monoclinic HfTi₂Zn₂Al₂ [P2/m] / r²SCAN+SOC / calculated band gap: 0.00 eV
triclinic C₄H₄O₂ [P1̄] / r²SCAN+D3(BJ) / calculated band gap: 4.13 eV
LaY4 [I4/m] / DFT-HSE06 / calculated band gap: 0.00 eV
Li2CdSn [F-43m], on the lattice of Li2MgSn / DFT-HSE06 / calculated band gap: 0.00 eV
orthorhombic CdZn₃S₂Se₂ [Cmm2], in the PbZn₃S₂Se₂ lattice / DFT-HSE06 / calculated band gap: 1.79 eV
monoclinic Zn₂InAl₃O₈ [Cm] / HSE06@PBE / calculated band gap: 4.15 eV
CrPtF6 [P-31c], on the lattice of CoPtF6 / DFT-PBEsol / calculated band gap: 0.00 eV
tetragonal ScPt₆Ga [P4/mmm] / DFT-HSE06 / calculated band gap: 0.00 eV
Li2CrBr4 [C2/m], +0.8% biaxial strain in the (010) plane / DFT-HSE06 / calculated band gap: 2.99 eV
rhombohedral La₂PdAuO₆ [R3̄] / SOGGA / calculated band gap: 0.00 eV
orthorhombic Ag₂HgSiS₄ [Pmn2₁], -4.5% biaxial strain in (001), no Poisson relaxation / DFT-HSE06 / calculated band gap: 1.87 eV
monoclinic CrAu₄ [C2/m] / MS0 / calculated band gap: 0.00 eV
Bi2TeO6 [Aea2] / DFT-HSE06 / calculated band gap: 2.76 eV
orthorhombic Ba₂Ti₁₃O₂₂ [Cmce] / MS0 / calculated band gap: 0.00 eV
orthorhombic WMo₃S₂Te₆ [Imm2], +0.5% isotropic strain within the (010) plane / rev-vdW-DF2 / calculated band gap: 0.55 eV
BiAs2InSe2Te4 [Pm], -1.5% biaxial strain in the (001) plane / r²SCAN+rVV10 / calculated band gap: 0.21 eV